First-principles data

Compound  Space group  System  Method  Result
Si2CSn  Pmm2, no. 25  under 1.5 GPa pressure  DFT (r2SCAN)  volume 16.8 Å³/atom
RbKMnF6  F-43m, no. 216  UUDD spin arrangement  WC  magnetic moment 0.00 μB/atom
Ag4Ga3  I4mm  -  DFT (PBEsol)  volume 16.7 Å³/atom
Mn8N  Fm-3m, no. 225  -  MACE-MPA-0 (machine-learned potential)  formation energy -0.13 eV/atom